With HSEsol, we obtain for the point defect Au_Pt in BaNPt (P4_2/mmc, no. 131) (sublattice concentration 1/8) a DOS within ~0.4 eV of E_F of 0.261 states/eV per atom.
Calculations on the point defect S_Te^× (next to 3 Hf) in HfS3SnTe (Cm, no. 8) (24-atom host supercell) with HSE06+D3(BJ) yield a DOS within ~0.4 eV of E_F of 0.029 states/eV per atom.
With mBEEF, we obtain for the point defect C_N in BIrNSr (P4/nmm, no. 129) (sublattice concentration 1/8) a DOS within ~0.4 eV of E_F of 0.464 states/eV per atom.
Calculations on N5Ta4 (I4/m, no. 87) with DFT-LDA yield a DOS within ~0.4 eV of E_F of 0.195 states/eV per atom.
Calculations on cubic Laves phase Fe2Yb with MGGAC (remark: 4f moments left out) yield a DOS within ~0.4 eV of E_F of 1.223 states/eV per atom, a spin polarization around the Fermi energy of -78.76 % and a largest atomic spin magnetic moment of 2.667 μ_B.
Calculations on the point defect N_C^× (site 4 of 6) in C6NNb2Ti5 (P1, no. 1) (28-atom host supercell) with HSE06 hybrid DFT yield a DOS within ~0.4 eV of E_F of 0.237 states/eV per atom.
Calculations on MoNb2S8Ta (Cm, no. 8) with r²SCAN+rVV10+SOC yield a DOS within ~0.4 eV of E_F of 0.531 states/eV per atom.
With r²SCAN+SOC, we obtain for a neutral Sn-on-Ti antisite (next to 1 Sn and 11 Ti) in Ti8Sn (I4/mmm) (27-atom cell) a DOS within ~0.4 eV of E_F of 1.152 states/eV per atom.
With HISS, we obtain for DyOs2Si2 (I4/mmm, no. 139) a DOS within ~0.4 eV of E_F of 0.748 states/eV per atom, a spin polarization around the Fermi energy of -50.30 % and a largest atomic spin magnetic moment of 4.684 μ_B.
With SCAN+rVV10, we obtain for the point defect Bi_Ge in GePt2 (I4/mmm, no. 139) (sublattice concentration 1/8) a DOS within ~0.4 eV of E_F of 0.274 states/eV per atom.
Calculations on CoGeSm (Pnma, no. 62) with GAM (remark: doubtful) yield a DOS within ~0.4 eV of E_F of 3.032 states/eV per atom, a spin polarization around the Fermi energy of 79.40 % and a largest atomic spin magnetic moment of 5.693 μ_B.
With DFT (PBEsol), we obtain for the point defect Sn_Bi in BiNb5 (C2/m, no. 12) (sublattice concentration 1/4) a DOS within ~0.4 eV of E_F of 0.842 states/eV per atom.
Calculations on the point defect Hf_Ti^× (next to 6 N) in CHf2N3Ti2 (R3m, no. 160) (32-atom host supercell) with r2SCAN meta-GGA yield a DOS within ~0.4 eV of E_F of 0.314 states/eV per atom.
With DFT (PBEsol), we obtain for the point defect W_Ti in Cu3O12Ti4 (Im-3, no. 204) (sublattice concentration 1/8) a DOS within ~0.4 eV of E_F of 0.342 states/eV per atom.
With DFT (PBEsol), we obtain for the point defect Zr_V in AsCoV (Pnma, no. 62) (sublattice concentration 1/8) a DOS within ~0.4 eV of E_F of 0.869 states/eV per atom, a spin polarization around the Fermi energy of 18.73 %, a total magnetic moment per cell of 5.38 μ_B and a largest atomic spin magnetic moment of 0.707 μ_B.
Calculations on the point defect Ga_Ni (site 2 of 5) in Co2Fe4Ni9Pt (Pmmm, no. 47) (Ga doping level: 11.1%) with DFT (PBEsol) yield a DOS within ~0.4 eV of E_F of 0.905 states/eV per atom, a spin polarization around the Fermi energy of -55.70 %, a total magnetic moment per cell of 18.88 μ_B and a largest atomic spin magnetic moment of 2.887 μ_B.